| formula | symmetry | case | lab value | functional | remark | result |
|---|---|---|---|---|---|---|
| InGa3Se4 | P3m1, No. 156 | - | - | PBE+D3(BJ) | - | lattice constant a 3.830 Å; lattice constant c 16.29 Å; density 5.132 g/cm³; mean distance to the nearest neighbour 2.516 Å; mean distance from In to its 4 nearest neighbours 2.614 Å |
| PbSnS2 | P-1, No. 2 | - | - | PBEsol | - | lattice constant a 4.115 Å; lattice constant b 7.121 Å; lattice constant c 7.137 Å |
| Sr2RuFeO6 | Fm-3m, No. 225 | N dopant on an O site, 8.33% N substitution | - | PBE | not the ground state; doubtful | lattice constant a 7.879 Å; mean distance from the doped site to its 2 nearest neighbours 1.797 Å; change in volume per atom -0.351 % |
| ruthenium aluminide | - | film with its surfaces parallel to the (110) planes, ~12 Å thick | - | LDA | - | lattice constant a 2.955 Å; lattice constant b 4.179 Å; mean distance to the nearest neighbour 2.548 Å; height between the outermost atoms 10.44 Å |
| Ge3Si7 | Cm, No. 8 | Ga dopant on a Si site (site 6 of 7), 1 of 21 replaced | - | PBE | - | lattice constant a 6.831 Å; lattice constant b 3.947 Å; lattice constant c 16.17 Å; mean distance from the doped site to its 4 nearest neighbours 2.439 Å; change in volume per atom 0.620 % |
| ZrMoSe2Te2 | P3m1, No. 156 | Sb dopant on a Se site (next to 3 Zr), 25% Sb substitution | - | rev-vdW-DF2 | - | lattice constant a 3.509 Å; lattice constant c 14.04 Å; mean distance from the doped site to its 3 nearest neighbours 3.053 Å; change in volume per atom -0.106 % |
| SnBiSbTe4 | R3m | Pb substituting for Bi, 1 in 4 | - | rev-vdW-DF2 | - | lattice constant a 4.387 Å; lattice constant c 41.73 Å; mean distance from the doped site to its 6 nearest neighbours 3.219 Å; change in volume per atom -0.677 % |
| Sb4AsPS4 | Cm, No. 8 | Te dopant on a S site (site 4 of 4), 1 of 12 replaced | - | PBEsol | - | lattice constant a 10.59 Å; lattice constant b 3.947 Å; lattice constant c 12.24 Å; mean distance from the doped site to its 3 nearest neighbours 2.921 Å; change in volume per atom 2.430 % |
| GaAlPSb | R3m | Mg substituting for Al, 1 in 7 | - | PBEsol | - | lattice constant a 4.070 Å; lattice constant c 20.57 Å; mean distance from the doped site to its 4 nearest neighbours 2.627 Å; change in volume per atom 0.158 % |
| body-centered cubic tungsten | - | - | a = 3.165 Å (bcc, 298 K, average of several determinations, X-ray diffraction), density = 19.25 g/cm³ (bcc, 293 K, X-ray diffraction) | PBEsol | - | lattice constant a 3.155 Å; density 19.45 g/cm³; mean distance to the nearest neighbour 2.732 Å; mean distance from W to its 8 nearest neighbours 2.732 Å |
| tin antimonide | I-4m2, No. 119 | - | SnSb (B1, Fm-3m): density = 6.94 g/cm³ | PBEsol | - | lattice constant a 5.948 Å; lattice constant c 3.134 Å; density 7.203 g/cm³; mean distance to the nearest neighbour 3.076 Å; shortest distance between two atoms 3.076 Å |
| CoNi2Si6 | Immm | - | - | PBEsol | - | lattice constant a 3.775 Å; lattice constant b 5.347 Å; lattice constant c 11.34 Å |
| D019 WIr3 | - | Mo dopant on a W site, 1 of 6 replaced | - | r²SCAN | - | lattice constant a 5.515 Å; lattice constant c 4.407 Å; mean distance from the doped site to its 12 nearest neighbours 2.739 Å; change in volume per atom -0.080 % |
| La4Se3O4 | Amm2, No. 38 | P dopant on a Se site (13-fold site), 1 of 9 replaced | - | PBEsol | - | lattice constant a 8.327 Å; lattice constant b 4.086 Å; lattice constant c 13.09 Å; mean distance from the doped site to its 13 nearest neighbours 3.263 Å; change in volume per atom -0.767 % |
| Ge2Si | P3m1, No. 156 | Ga dopant on a Si site (site 1 of 2), biaxially strained by +4.5% in the (0001) plane ({111} in cubic notation), substituted fraction 1/8 | - | PBEsol | - | lattice constant a 4.138 Å; lattice constant c 9.529 Å; mean distance from the doped site to its 4 nearest neighbours 2.488 Å; change in volume per atom 0.323 % |
| Ta2CN | P3m1, No. 156 | O dopant on a N site, 11.1% O doping, -3% biaxial strain in the (0001) plane | - | PBE | - | lattice constant a 3.166 Å; lattice constant c 6.085 Å; mean distance from the doped site to its 4 nearest neighbours 2.144 Å; change in volume per atom 0.247 % |